DFT results

We ran r2SCAN meta-GGA on Sb1 Zr2 (I4/mmm, no. 139) and found that its mean energy of a set of vacancies is 1.64 eV.

We ran r2SCAN meta-GGA on ReIrSi2 (Fm-3m) and found that its formation energy is -0.38 eV per atom.

We ran r2SCAN meta-GGA on the (210) surface of Ac3GeN (Pm-3m) (remark: perhaps lowered by a distortion) and found that its surface energy is 0.56 J/m².

We ran HSE06 hybrid DFT on Hg3BeS4 (I-42m) and found that its calculated least direct gap is 1.38 eV and its calculated band gap with spin-orbit coupling is 1.37 eV.